Within HSE06, an In substitutional adjacent to interstitial Ni in diamond cubic Si (charge 0, spin 1/2, about Cs symmetry, nucleus: Si with 4 Si at 2.36 Å, 5.89 Å from the atom with the most spin, mean of 2 alike) is found to have a net spin on the atom (in its Voronoi cell) of 0.018 electrons, a net s spin on the atom (in its PAW sphere) of 0.002 electrons, a net p spin on the atom (in its PAW sphere) of 0.006 electrons and a net d spin on the atom (in its PAW sphere) of 0.001 electrons.

Within PBEsol on HSE06 geometries, a Ta-for-Hf substitution adjacent to an Y-for-Zr substitution in HfZrO4 (Pc) (polar orthorhombic phase, Hf and Zr in alternate (001) planes, charge +1, spin 1/2, about C1 symmetry, nucleus: Hf with 7 O at 2.09 to 2.26 Å, 2.11 Å from the atom with the most spin) (remark: a lower, rearranged state exists) is found to have a net spin on the atom (in its Voronoi cell) of -0.008 electrons.